{"compound": "pyrochlore KTaO3", "method": "DFT (r2SCAN)", "D_calc [g/cc]": 6.02, "formation energy ΔE_cp relative to the most competing phases [meV atom⁻¹]": 47, "E_coh [eV atom⁻¹]": 6.35, "observed": "KTaO3 (perovskite, Pm-3m): density 6.97 g/cm³"}
{"compound": "Ni3Sn-type Ni3In", "method": "DFT (r2SCAN)", "D_calc [g/cc]": 9.52, "formation energy ΔE_cp relative to the most competing phases [meV atom⁻¹]": 51, "Fermi-level density of states [per eV per atom]": 0.65}
{"compound": "ZrB3", "space_group": "R-3m, #166", "method": "DFT (r2SCAN)", "D_calc [g/cc]": 4.63, "formation energy ΔE_cp relative to the most competing phases [meV atom⁻¹]": 399, "E_coh [eV atom⁻¹]": 6.46, "Fermi-level density of states [per eV per atom]": 0.37}
{"compound": "CdInSn2O6", "space_group": "R3, #146", "method": "DFT (r2SCAN)", "D_calc [g/cc]": 7.06, "formation energy ΔE_cp relative to the most competing phases [meV atom⁻¹]": 113, "E_coh [eV atom⁻¹]": 4.31, "Fermi-level density of states [per eV per atom]": 0.09}